DFT results

[the study of adsorption in HSE06+D4 (starting from r2SCAN+rVV10's structures)] orthorhombic Zn2SnGeN4 (Pmn21, No. 31), (010)-oriented surface: energy of adsorption of oxygen from D4-corrected HSE06 = 2.61 eV, energy of adsorption of sulfur from D4-corrected HSE06 = 0.10 eV, oxygen adsorption energy minus sulfur adsorption energy using HSE06 with the D4 dispersion correction = 2.51 eV
[r2SCAN+rVV10] orthorhombic SiH2S (Amm2, No. 38): atomic volume = 16 Å³/atom
[the study of a defect (r2SCAN+rVV10, against HSE06's band edges, with one trapped carrier's self-interaction removed)] orthorhombic indium oxide bromide (Pmmn, No. 59), Zn replacing In: dopant formation energy at mid-gap = 1.80 eV
[r2SCAN+rVV10] trigonal CsGa3Th3Te3 (P-31m, No. 162): total magnetic moment per atom = 0.0 μB per atom
[hybrid DFT (HSE06)] orthorhombic (H3O)LiSO4 (Pna21, No. 33): calculated minimum direct band gap = 7.69 eV
[HSE06+D3] triclinic NaRe8Te8Se8Cl31 (P1, No. 1): calculated bandgap = 2.0 eV
[DFT (r2SCAN)] rhombohedral Sc5Ti2B8C2H2 (R3m, No. 160): E_form = -0.9 eV/atom
[DFT (r2SCAN)] tetragonal Re3MnGa2Al2Si4 (P4mm, No. 99), (112)-oriented surface, without spin polarization (remark: may be polar): E_surf = 2.3 J/m2
[DFT (r2SCAN)] monoclinic MgZn(NH2)2F2 (P21, No. 4): hole self-trapping energy = 1.01 eV, STH level depth = 2.41 eV
[r2SCAN+rVV10] Zn3BeTe4 (P3m1): crystallographic density Dx = 5.56 g/cm^3, formation energy with respect to competing phases = 27 meV/atom, cohesion energy = 2.86 eV/atom
[r2SCAN+rVV10] trigonal Sc2CI2 (P-3m1, No. 164): crystallographic density Dx = 5.11 g/cm^3, formation energy with respect to competing phases = 24 meV/atom, cohesion energy = 4.91 eV/atom
[DFT (r2SCAN)] α2-Au3Zn, (110)-oriented surface: WF = 4.9 eV
[DFT (r2SCAN)] cubic LuSc3As4 (Pm-3m, No. 221): total magnetic moment per atom = 0.0 μB per atom
[DFT (r2SCAN)] orthorhombic Zr2Ru5Ga2 (Cmcm, No. 63), (110)-oriented surface: WF = 4.3 eV
[hybrid DFT (HSE06)] orthorhombic W3TeSe5 (Cmc21, No. 36): calculated minimum direct band gap = 1.69 eV, calculated Eg^SOC = 1.28 eV
[the study of adsorption in HSE06 (starting from r2SCAN's structures)] orthorhombic Lu2MnMo2O12 (Pbcn, No. 60), (100)-oriented surface, slab: large: ΔE_F* (HSE06) = 1.77 eV